DFT results

Formula; Symmetry; Method; Elastic shear modulus [GPa]; Elastic modulus [GPa]; lab value
Ga₃AlSb₄; P4̄3m, No. 215; r²SCAN+rVV10; 34; 85; -
half-Heusler NbIrSn; -; DFT (r2SCAN); 78; 206; -
alpha-LaS₂; -; r²SCAN+rVV10; 41; 105; -
GeS; Cmcm, No. 63; r²SCAN+rVV10; 20; 49; -
BiAsO₃; P2₁/c, No. 14; r²SCAN+D4; 27; 65; -
TbGaF₄; Cm, No. 8; DFT (r2SCAN); 20; 53; -
BONH₂; P2₁/c, No. 14; DFT (r2SCAN); 13; 31; -
Li7I6Br; R3; DFT (r2SCAN); 6; 16; -
Ca3MgTe2Br4; R3m; r²SCAN+rVV10; 13; 32; -
NaMgAs; P4/nmm, No. 129; r²SCAN+rVV10; 23; 58; -
Sr₃RuO₅; P4/mbm, No. 127; DFT (r2SCAN); 64; 165; -
AgCuRh₂O₄; P6̄m2, No. 187; r²SCAN+U; 42; 116; -
Hf₂B₂N; R3̄m, No. 166; DFT (r2SCAN); 214; 506; -
Mn₁₅FeO₃₂(NO₂); P1, No. 1; r²SCAN+U; 52; 138; -
Cu₅AlSi; Cm, No. 8; DFT (r2SCAN); 63; 166; -
Ga3OCl5; P-1; r²SCAN+rVV10; 7; 18; -
ZnIrTe; F4̄3m, No. 216; r²SCAN+rVV10; 24; 67; -
Ca₂(BO₃)Cl; P2₁/c, No. 14; DFT (r2SCAN); 33; 86; -
Ti₂SiC₃; R3m, No. 160; DFT (r2SCAN); 153; 378; -
Zr₂Ru₄SnGe; R3̄m, No. 166; DFT (r2SCAN); 110; 281; -
Bi5Pd2Ge3Sb5O30; C2; r²SCAN+rVV10; 71; 185; -
NbTe₃Br; C2/c, No. 15; r²SCAN+rVV10; 10; 25; -
InGa₃N₄; P4̄3m, No. 215; DFT (r2SCAN); 92; 235; -
fct CoPt; -; DFT (r2SCAN); 98; 258; CoPt (phase not stated): Young's modulus 196.13 GPa (tempered after quenching, partly ordered)